Computed values

When TaPtSi (space group P2₁/m) is calculated with PBEsol, the bulk modulus is 217 GPa.
When Cd2Zn3S4Se (space group Imm2) is calculated with Stillinger-Weber (force field), the bulk modulus is 73 GPa.
When ScHfTi2Sb2 (space group I4mm) is calculated with SevenNet-l3i5 (machine-learned potential), the bulk modulus is 100 GPa.
When LiCu2SbS4 (space group Pc) is calculated with PET-OMAD-S (machine-learned potential), the bulk modulus is 54 GPa.
When Ni₂CuIn (space group I4̄m2) is calculated with PBEsol, the bulk modulus is 164 GPa.
When Nb2FePd (space group P4/mmm) is calculated with PBEsol, the bulk modulus is 218 GPa.
We ran MACE-MPA-0 (machine-learned potential) on LuSc₅Se₄S₄ (space group P1̄) and found that its bulk modulus is 55 GPa.
When Mg₂GaBiN₄ (space group Pmc2₁) is calculated with r²SCAN, the bulk modulus is 129 GPa.
When Rb₂PdF₃Br (space group Amm2) is calculated with SevenNet-0 (machine-learned potential), the bulk modulus is 17 GPa.
We ran SevenNet-0 (machine-learned potential) on ZrTi₂PdSi₄ (space group Pm) and found that its bulk modulus is 127 GPa.
We ran r²SCAN on Cd₃Zn₂Te₅ (space group Cm) and found that its bulk modulus is 44 GPa.
When TlMnAsI₆ (space group P312) is calculated with PBEsol, the bulk modulus is 17 GPa.
We ran PET-MAD-S 1.6 (machine-learned potential) on Ca₄Ru₄BC₃ (space group I4mm) and found that its bulk modulus is 66 GPa.
We ran MACE-MPA-0 (machine-learned potential) on FeCo₄Pd₃Pt₃Cu (space group Pm) and found that its bulk modulus is 195 GPa.
When Ti10TaNb (space group C2/m) is calculated with PBEsol (remark: doubtful: it relaxed to a cell whose proportions differ from the given one's by over 8%), the bulk modulus is 128 GPa.
When Ru4Co4Ni3Rh (space group Fmm2) is calculated with MACE-MPA-0 (machine-learned potential), the bulk modulus is 236 GPa.
When Ba₄Ni₇PtP₁₂ (space group P1̄) is calculated with PET-OMat-S (machine-learned potential), the bulk modulus is 77 GPa.
We ran PBEsol on CaGaBSnO₆ (space group R3) and found that its bulk modulus is 107 GPa.
We ran PBEsol on Cs2RuCl4Br2 (space group I4/mmm) and found that its bulk modulus is 12 GPa.
We ran MACE-MPA-0 (machine-learned potential) on La₂Pd₂Ge (space group P4/mbm) and found that its bulk modulus is 70 GPa.
When Zr5MnSb2 (space group I4/mcm) is calculated with SevenNet-0 (machine-learned potential), the bulk modulus is 100 GPa.
When TaWMo2 (space group P4/mmm) is calculated with EAM (force field), the bulk modulus is 259 GPa.
When InAu₂Sb (space group P4/mmm) is calculated with PBEsol, the bulk modulus is 88 GPa.
When Ir3Fe2Ni2 (space group Cmcm) is calculated with PET-OMat-S (machine-learned potential), the bulk modulus is 208 GPa.
When Hf₃Ru₂Ga (space group P4/mmm) is calculated with PBEsol, the bulk modulus is 171 GPa.
We ran MACE-MPA-0 (machine-learned potential) on InGa2As2Sb (space group Imm2) and found that its bulk modulus is 49 GPa.
We ran PBEsol on YAgTe2 (space group P-421m) and found that its bulk modulus is 46 GPa.
When Hf₅TiPdSb (space group Pmm2) is calculated with r²SCAN, the bulk modulus is 125 GPa.
When NiMo₃Al₂B₄ (space group Cm) is calculated with SevenNet-l3i5 (machine-learned potential), the bulk modulus is 232 GPa.
When Cs₂TlCl₅ (space group I4mm) is calculated with PET-OMAD-S+D3(BJ) (machine-learned potential), the bulk modulus is 14 GPa.
When TiV₃Mo₄Pd₄ (space group I4mm) is calculated with SevenNet-0 (machine-learned potential), the bulk modulus is 170 GPa.
When Ga₅AlP₅Sb (space group Pmm2) is calculated with LDA, the bulk modulus is 82 GPa.